Calculated properties

Within HSE06, Cu2In2TeSeS2 (space group P1) (remark: doubtful: the k-mesh, or the interpolation on it, may be too coarse) is found to have an energy of mixing from CuInSeS and CuInTeS in the P1 structure of 4.182 meV/atom. Sb substituting for Al in FeAl (space group Pm-3m) (1 in 16) was studied in HISS (remark: doubtful: the cell isn't fully relaxed), where its density of states within about 0.4 eV of the Fermi level equals 0.324 states/eV per atom, its spin polarisation near the Fermi level equals -47.94 %, its net spin moment of the cell equals 39.02 μB and its largest spin moment on one atom equals 2.784 μB.